Simulation summary

At the r2SCAN on HSE06 geometries level, C on the Al site adjacent to an Al vacancy in α-alumina (R-3c) (charge -1, spin 1/2, about C1 symmetry, nucleus: Al with 6 O at 1.83 to 1.98 Å, 1.93 Å from the atom with the most spin) shows a ²⁷Al quadrupolar coupling constant of 7.27 MHz and a Voronoi spin population of the atom of -0.005 electrons. According to PBEsol on HSE06 geometries, O on the N site adjacent to a N vacancy in w-aluminum nitride (charge -1, spin 1/2, about Cs symmetry, nucleus: Al with 3 N at 1.92 to 1.93 Å and 1 Al at 2.61 Å, 2.61 Å from the atom with the most spin) has a ²⁷Al quadrupolar coupling constant of -6.21 MHz and a Voronoi spin population of the atom of 0.044 electrons.